Crystal; Symmetry; System; Method; Remark; Surface energy [J/m2]
Tl2Mg10Cd4InAlSe16; Pm; (001) surface; DFT (r2SCAN); -; 0.20
MoAs2Se; P-1; (0 0 1) slab; DFT (r2SCAN); -; 0.48
Al2TmGe2; P63/mmc; (10-12) slab; DFT (r2SCAN); -; 0.86
La3NTe3; Pnma; (0 1 0) slab; r2SCAN+rVV10; -; 0.52
PbAgSc6; P-6m2; (20-21) slab; DFT (r2SCAN); -; 1.14
Zr3Hf4BiO16; P1; (0 1 0) slab; DFT (r2SCAN); may be polar; 1.24
Fe3Ga2; C2/m; (001) surface; DFT (r2SCAN); -; 1.43
AgHF2; Pa-3; (2 0 1) slab; DFT (r2SCAN); perhaps lowered by a distortion; 0.21
tapiolite Ta2FeO6; -; (1 1 1) slab; r2SCAN+rVV10; -; 1.48
Sn2CaBa; Pmn21; (1 1 0) slab; DFT (r2SCAN); -; 0.54
Au4Cu6Pd2Y; Immm; (0 1 0) slab; DFT (r2SCAN); -; 1.30
NbTaO5; Pnma; (1 0 0) slab; DFT (r2SCAN); -; 0.67
Hg2Pd9Ca; I4/mmm; (0 0 1) slab; DFT (r2SCAN); -; 1.38
Cd2BaO3; Immm; (1 0 3) slab; DFT (r2SCAN); -; 0.76
ThSiC2; I-42d; (3 0 1) slab; DFT (r2SCAN); -; 1.42
GaAuMg; F-43m; (1 1 1) slab; DFT (r2SCAN); -; 0.83
Ta3AuY12O28; P2; (1 0 -1) slab; DFT (r2SCAN); may be polar; 1.05
AlBeCdAgS4; I-4; (1 1 0) slab; r2SCAN+rVV10; -; 1.03
La3GeC; Pnma; (0 0 1) slab; DFT (r2SCAN); -; 0.84
keithconnite (Pd20Te7); -; (11-20) slab; DFT (r2SCAN); -; 0.78
Ta3Au; R-3m; (21-31) surface; DFT (r2SCAN); -; 2.43
InZn2CuTe2Se2; C2; (1 0 1) slab; r2SCAN+rVV10; -; 0.50
Pt2W2Ta; P4/mmm; (0 0 1) slab; DFT (r2SCAN); -; 2.26
Be2Hg16GdLiSe20; P1; (1 -1 1) slab; r2SCAN+rVV10; perhaps lowered by a distortion; 0.38
Al2ZnGeN4; Pmn21; (1 0 0) slab; DFT (r2SCAN); -; 2.21
Pt15Mo4Ti13N6; Pm-3m; (1 1 0) slab; DFT (r2SCAN); -; 2.20
Al2S3; P31c; (0001) slab; r2SCAN+rVV10; may be polar; 0.25
K4Sc14Se21; C2/m; (001) surface; DFT (LDA); -; 0.30
Li2TlMgSbSe4; P63mc; (10-10) surface; r2SCAN+rVV10; -; 0.46
InNiMg; F-43m; (1 1 1) slab, spin polarization neglected; DFT (r2SCAN); -; 0.95
BiSn2Pt2NiZr2Lu; C2221; (4 0 1) slab, spin polarization neglected; DFT (r2SCAN); -; 1.66
SiS2; I-42d; (1 0 0) slab; DFT (r2SCAN); -; 0.29